Calculated properties

When BaTe (Fm-3m) is measured, the cohesive energy is 707 kJ/mol (heats of formation).
Task: estimate the AFQMC on cohesion (with the RPA's size correction) result for NaCl-type barium telluride.
Answer: cohesive energy by AFQMC 4.232 eV per atom and share of the cohesive energy that comes from correlation 28 %

Q: What does DFT (r2SCAN) give for cubic AlV$_2$O$_4$(211)?
A: The surface energy is 1.93 J/m2.

Q: What does r2SCAN+U give for Mn$_2$In$_2$O$_7$ (space group Fd$\bar{3}$m)?
A: The formation energy is -1.91 eV/atom.

Q: What does DFT (r2SCAN) give for BaI2·2H2O (space group C2/c)?
A: The bulk modulus is 24 GPa.

Task: estimate the r2SCAN+rVV10 result for Na$_2$ZrTeO$_6$ (space group P2$_1$/c).
Answer: volume 11.8 Å³/atom

Task: estimate the DFT (r2SCAN) result for Mo$_2$Ni$_3$Ge (space group R$\bar{3}$m).
Answer: volume 12.4 Å³/atom

Q: What does hybrid DFT (HSE06) give for ilmenite-type potassium metaantimonate?
A: The theoretical least direct gap is 4.84 eV.

Q: What does hybrid DFT (HSE06) give for calcium tungstate (CaWO$_4$) (space group P2/c)?
A: The theoretical band gap is 4.97 eV.

Q: What does DFT (PBEsol) give for Sr$_3$Ta$_2$O$_7$ (space group I4/mmm)?
A: The density is 7.41 g/cm³ and the states at Fermi level is 0.20 per eV per atom.

Task: estimate the DFT (r2SCAN) result for Zr$_2$IrAl$_3$(21$\bar{3}$0) (space group P6$_3$/mmc).
Answer: work function 3.88 eV

Q: What does the relaxation of a second structure type (r2SCAN) give for half-Heusler ScPdSb?
A: The theoretical change of the functional's gap to the ZrBeSi-type form is -0.33 eV and the change of volume to the ZrBeSi-type form is -4.2 %.

Q: What does DFT (r2SCAN) give for ordered MgSiSb$_{0.5}$P$_{1.5}$ (space group C2)?
A: The magnetic moment is 0.00 μB/atom.

Task: estimate the hybrid DFT (HSE06) result for LaNd$_3$O$_6$ (space group R$\bar{3}$).
Answer: formation energy -3.44 eV/atom

Task: estimate the DFT (r2SCAN) result for FeAlSi (space group Fddd).
Answer: density 4.68 g/cm³, energy above competing phases 124 meV/atom, cohesive energy 4.46 eV/atom and states at Fermi level 0.40 per eV per atom

Task: estimate the diffusion Monte Carlo on cohesion (with LDA's fixed nodes) result for SrAlSiN$_3$ (space group P2$_1$).
Answer: cohesive energy by diffusion Monte Carlo 5.521 eV per atom

Q: What does DFT (r2SCAN) give for La$_{11}$V$_{12}$O$_{36}$ (space group P1)?
A: The largest atomic moment is 1.37 μB, the magnetisation is 0.00 T and the lead of parallel spins over the best other order is -18 meV per magnetic atom.

Q: What does diffusion Monte Carlo on cohesion (with LDA's fixed nodes, against r2SCAN) give for rubidium aluminum sulfate (RbAl(SO$_4$)$_2$) (space group P$\bar{3}$)?
A: The correction by diffusion Monte Carlo to the cohesive energy is -0.03 eV per atom.

Q: What does rev-vdW-DF2 give for Pb$_6$S$_5$ (space group C2/m)?
A: The magnetic moment is 0.00 μB/atom.

Task: estimate the DFT (r2SCAN) result for Li$_3$Cu$_{13}$ (space group Amm2).
Answer: bulk modulus 118 GPa

Task: estimate the r2SCAN+rVV10 result for (C$_4$H$_6$O$_4$)(CH$_4$ON$_2$) (space group P$\bar{1}$).
Answer: volume 9.0 Å³/atom

Q: What does DFT (r2SCAN) give for BaGdPd$_2$P$_2$(10$\bar{1}$3) (space group P6$_3$/mmc)?
A: The surface energy is 1.03 J/m2.

Task: estimate the DFT (r2SCAN) result for the (010) surface of Co2RhS4 (space group Imma) (remark: may be polar).
Answer: surface energy 1.08 J/m2

Task: estimate the AFQMC on the volume (with the RPA's size correction) result for LiNbO3-type magnesium metastannate.
Answer: volume by AFQMC 11.07 Å³ per atom, correction by AFQMC to the volume -0.4 % and bulk modulus by AFQMC 175.7 GPa

Q: What does DFT (r2SCAN) give for CoNbO$_4$ (space group C2/m)?
A: The shear modulus is 81 GPa and the Young's modulus is 212 GPa.